First-principles data

Within ωB97X-D3(BJ), gaseous GaMe3(NH3) (name: amminetrimethylgallium) is found to have a Ga-C distance (center to ligand) of 1.992 Å, a Ga-N distance of 2.188 Å, a C-Ga-C angle of 118 degrees and a C-Ga-N angle of 98 degrees.
the gas-phase insertion Ga(CH3)3 + SiCl2 → Ga(SiCl2CH3)(CH3)2 was studied in ωB97X-D3(BJ), where its Ga-C distance (reacting bond in the first reactant) equals 1.97 Å, its Ga-C Mayer bond order (reacting bond in the first reactant) equals 1.03 and its Hirshfeld charge on the Ga in the first reactant equals 0.52 e.
gaseous Ga(dmp) (dmp: 3-dimethylaminopropyl) was studied in PBE0-D3(BJ), where its Ga-C distance (centre to ligand) equals 2.073 Å, its Ga-N distance (centre to ligand) equals 2.368 Å, its intrinsic atomic orbital charge on the central Ga equals 0.17 e and its Bader charge on the central Ga equals 0.47 e.
Within ωB97X-D3(BJ), gaseous GaMe2(hfac)⁻ (doublet, anion of: (hexafluoroacetylacetonato)dimethylgallium) is found to have a Ga-C distance (center to ligand) of 1.985 Å, a Ga-O distance (center to ligand) of 1.915 Å, a C-Ga-C angle of 122 degrees, a smallest C-Ga-O angle of 108 degrees, a largest C-Ga-O angle of 109 degrees and a O-Ga-O angle of 99 degrees.
Within ωB97X-D3(BJ), gaseous Ga(CH2tBu)Cl2 (name: dichloro(neopentyl)gallium) is found to have a Ga-C distance (center to ligand) of 1.948 Å, a Ga-Cl distance (center to ligand) of 2.138 Å, a smallest C-Ga-Cl angle of 119 degrees, a largest C-Ga-Cl angle of 129 degrees and a Cl-Ga-Cl angle of 112 degrees.
Within PBE0-D3(BJ), gaseous GaMe2I is found to have a Ga-C distance (centre to ligand) of 1.945 Å, a Ga-I distance (centre to ligand) of 2.520 Å, an intrinsic atomic orbital charge on the central Ga of 0.76 e and a Bader charge on the central Ga of 1.25 e.
gaseous GaEt3(PH3) was studied in PBE0-D3(BJ), where its Ga-C distance (centre to ligand) equals 1.988 Å, its Ga-P distance (centre to ligand) equals 2.643 Å, its intrinsic atomic orbital charge on the central Ga equals 0.67 e and its Bader charge on the central Ga equals 1.26 e.
Within ωB97X-D3(BJ), the transition state of the gas-phase ligand exchange Ga(C2H5)3 + Si2H6 → GaH(C2H5)2 + CH3CH2SiH2SiH3 (singlet path) is found to have a Ga-C distance (breaking bond) of 2.19 Å, a Ga-C Mayer bond order (breaking bond) of 0.49, a Si-H distance (breaking bond) of 1.70 Å, a Si-H Mayer bond order (breaking bond) of 0.42, a Ga-H distance (forming bond) of 1.68 Å and a Ga-H Mayer bond order (forming bond) of 0.46.
Within ωB97X-D3(BJ), gaseous GaMe2F (name: fluorodimethylgallium) is found to have a Ga-C distance (center to ligand) of 1.951 Å, a Ga-F distance of 1.780 Å, a C-Ga-C angle of 135 degrees and a C-Ga-F angle of 112 degrees.
Within ωB97X-D3(BJ), the gas-phase ligand exchange Ga(CH3)3 + SiH(CH3)3 → GaH(CH3)2 + Si(CH3)4 is found to have a Ga-C distance (reacting bond in the first reactant) of 1.97 Å, a Ga-C Mayer bond order (reacting bond in the first reactant) of 1.03, a Hirshfeld charge on the Ga in the first reactant of 0.52 e, a Si-H distance (reacting bond in the second reactant) of 1.49 Å, a Si-H Mayer bond order (reacting bond in the second reactant) of 0.94 and a Hirshfeld charge on the Si in the second reactant of 0.36 e.
Within ωB97X-D3(BJ), gaseous GaMe(OiPr) (name: isopropoxo(methyl)gallium) is found to have a Ga-C distance (center to ligand) of 1.994 Å, a Ga-O distance of 1.804 Å and a C-Ga-O angle of 112 degrees.
the gas-phase conversion of Ga(CH3)3 to Ga(SiHCl2)(CH3)2 via silylation by SiH2Cl2 with release of CH4 was studied in ωB97X-D3(BJ), where its Ga-C distance (reacting bond in the first reactant) equals 1.97 Å, its Ga-C Mayer bond order (reacting bond in the first reactant) equals 1.03, its Hirshfeld charge on the Ga in the first reactant equals 0.52 e, its H-Si distance (reacting bond in the second reactant) equals 1.47 Å and its H-Si Mayer bond order (reacting bond in the second reactant) equals 0.94.
Within ωB97X-D3(BJ), gaseous GaMe2(NMe3)⁻ (singlet, anion of: dimethyl(trimethylamine)gallium) is found to have a Ga-C distance (center to ligand) of 2.106 Å, a Ga-N distance of 2.625 Å, a C-Ga-C angle of 97 degrees, a smallest C-Ga-N angle of 88 degrees and a largest C-Ga-N angle of 89 degrees.
gaseous GaEt2 (name: diethylgallium) was studied in ωB97X-D3(BJ), where its Ga-C distance (center to ligand) equals 2.001 Å and its C-Ga-C angle equals 118 degrees.
a reaction intermediate of Ga(CH3)3 + AlI3 → Ga(CH3)2I + Al(CH3)I2 (ligand exchange, gas phase) (singlet, with both the old and the new bonds) was studied in ωB97X-D3(BJ), where its Ga-C distance (bond that the reaction breaks) equals 2.27 Å, its Ga-C Mayer bond order (bond that the reaction breaks) equals 0.39, its Al-I distance (bond that the reaction breaks) equals 2.59 Å, its Al-I Mayer bond order (bond that the reaction breaks) equals 0.77, its Ga-I distance (bond that the reaction forms) equals 2.68 Å and its Ga-I Mayer bond order (bond that the reaction forms) equals 0.51.
gaseous GaMe(NCO)⁺ (singlet, cation of: (isocyanato)(methyl)gallium) was studied in ωB97X-D3(BJ), where its Ga-C distance (center to ligand) equals 1.899 Å, its Ga-N distance equals 1.718 Å and its C-Ga-N angle equals 180 degrees.